At the PBEsol level, Hf2W2C3 (P-1, No. 2) shows a volume of 12.4 Å3/atom.

According to rVV10, the point defect S_Se (site 2 of 3) in TiMoSe3Te (P3m1, No. 156) (on 1 of 12 sublattice sites) has a mean density of states in a window of roughly ±0.4 eV centred on E_F of 0.402 states/eV per atom.

At the r2SCAN level, the point defect Cd_In in InAlP2 (I-42d, No. 122) (on 1 of 8 sublattice sites) shows a substitution energy of 1.38 eV.

According to HSEsol, the (100) surface of CsRbSb2S4 (C2, No. 5) (19.7 Å thick layer) has a valence band maximum below the vacuum level of 5.02 eV.

At the PET-OMat-S (machine-learned potential) level, CoAu3Cu2Sn6 (C2/m, No. 12) shows a heat of formation of -0.11 eV per atom.

At the LDA level, the point defect C_N (site 1 of 5) in Ga8N5P3 (P3m1, No. 156) (on 1 of 15 sublattice sites) (remark: doubtful: it includes the strain energy of another functional's geometry) shows a substitution energy of 2.23 eV.

According to r2SCAN, Ga substituting for Si in Fe2Al3Si (Fd-3m) (1 in 4) has a cell parameter a of 10.71 angstrom, an average bond length at the dopant site (12 nearest neighbors) of 2.531 angstrom and an atomic volume change ΔΩ/Ω_0 of 1.148 %.

According to HSE12s, a (110) film of TiRu2Ni3Al4 (about 8 Å thick) has a work function Φ of 4.64 eV.

According to TM, the (11-20) surface of LaPdAuAg (R3m) (11.5 Å film) (remark: doubtful: it includes the strain energy of another functional's geometry) has a surface energy of 1.24 J m⁻².

According to HSE06+D3(BJ), Hf2S3Se (P3m1, No. 156) has a calculated widest gap in the density of states around E_F of 1.328 eV and a calculated E_gap (HOMO-LUMO) of 1.328 eV.

At the M06-SX level, Sn2SeS (Pm) (remark: doubtful: it includes the strain energy of another functional's geometry) shows an energy of mixing ΔE_mix (reference states: SnSe and SnS, both in space group Cmcm) of 1.053 meV/atom.

According to PBEsol, Y6PdCu5 (Cmmm) has a mean density of states in a window of roughly ±0.4 eV centred on E_F of 0.700 states/eV per atom, a G_VRH of 35.27 GPa, an E_Hill of 92.43 GPa, a ν (Hill average) of 0.310, a speed of sound (longitudinal, polycrystalline) of 4.423 km s⁻¹ and a transverse elastic wave velocity in the polycrystal of 2.320 km s⁻¹.

According to HSE06, a two-dimensional structure of SnMoSe3Te (Pm, No. 6) (2L) has a calculated energy gap of 0.00 eV.

At the r2SCAN level, Li4Ba4BiSb3 (I4mm) shows a directionally averaged hole effective mass (harmonic mean) of 0.224 mₑ and an energy of mixing ΔE_mix (reference states: LiBaBi and LiBaSb, both in space group P4/nmm) of 0.884 meV/atom.

At the r²SCAN+SOC level, SrAuP (P213, No. 198) (remark: doubtful: it includes the strain energy of another functional's geometry) shows a heat of formation of -0.95 eV per atom.

At the HSE06 level, the point defect S_Se (site 2 of 2) in Mg2Cd2Se3Te (C2, No. 5) (on 1 of 12 sublattice sites) shows a calculated widest gap in the density of states around E_F of 2.373 eV and a calculated E_gap (HOMO-LUMO) of 2.373 eV.

According to r²SCAN+rVV10, the (11-20) surface of ZnAlAsS (R3m, No. 160) (3.9 Å thick layer) (remark: doubtful: it includes the strain energy of another functional's geometry) has a surface energy of 0.65 J m⁻².

At the HSE06 level, V substituting for Nb (4-fold site) in Nb5Si3 (Fmmm) (1 in 20) shows a mean density of states in a window of roughly ±0.4 eV centred on E_F of 0.331 states/eV per atom.

At the r²SCAN+SOC level, the neutral point defect Ta_Mo (next to 8 Mo) in Ta3Mo5 (Im-3m, No. 229) (supercell of 32 atoms) shows a mean density of states in a window of roughly ±0.4 eV centred on E_F of 0.573 states/eV per atom.

According to r2SCAN, the (010) surface of Hf6CoPd2 (Amm2, No. 38) (13.7 Å thick layer) has a work function Φ of 4.25 eV.

At the r2SCAN level, the neutral point defect Va_Al in TaPtAl (F-43m, No. 216) (supercell of 24 atoms) shows a mean outward displacement of first-shell atoms from the defect site of 0.034 angstrom and a maximum displacement of a host atom from its unrelaxed position of 0.034 angstrom.

According to r2SCAN, the (010) surface of Li2TlCl3 (Immm, No. 71) (5.1 Å thick layer) has a calculated min. direct gap of 5.061 eV.

According to r²SCAN-L, the neutral point defect Ga_Ni in NiGaAlO4 (Imma, No. 74) (28-atom supercell, referenced to the pure elements) (remark: not the ground state; doubtful: it includes the strain energy of another functional's geometry) has an E_f of 0.02 eV.

According to HSE06, Ni6CoPt (P-6m2, No. 187) (remark: doubtful: the cell isn't fully relaxed) has a mean density of states in a window of roughly ±0.4 eV centred on E_F of 0.375 states/eV per atom, a spin polarisation near the Fermi level of -42.41 % and a maximum atom-resolved spin moment of 2.365 μB.

According to TM, HfAu5 (C2/m) has a mean density of states in a window of roughly ±0.2 eV centred on E_F of 0.440 states/eV per atom.

According to HSE06, BaSrBi2O6 (Cm, No. 8) has a Ba–neighbour distance averaged over the 5 closest atoms of 2.745 angstrom and a Sr–neighbour distance averaged over the 5 closest atoms of 2.599 angstrom.

At the HSEsol level, the (001) surface of Ca2RhN2 (I4/mmm) (18.4 Å film) shows a work function Φ of 2.49 eV.

At the r2SCAN level, I substituting for Te in KYTe2 (R-3m) (1 in 14) shows a substitution energy of 0.62 eV.

At the TM level, Ti substituting for Pd in MnP-type PdSi (Pnma) (1 in 16) shows a mean density of states in a window of roughly ±0.4 eV centred on E_F of 0.346 states/eV per atom.

At the LDA level, LaNiSi2 (R-3m, No. 166) (remark: doubtful: it includes the strain energy of another functional's geometry) shows a heat of formation of -0.82 eV per atom.

At the HSE06@PBE level, SnO2 (P-3m1, No. 164) shows a calculated min. direct gap of 3.590 eV. In the lab, SnO2 (rutile, P42/mnm) shows a band gap of 3.7 eV.

According to vdW-DF3-opt2, a two-dimensional structure of Ti2PS2 (R-3m, No. 166) (2L) has a cleavage energy of 0.45 J m⁻².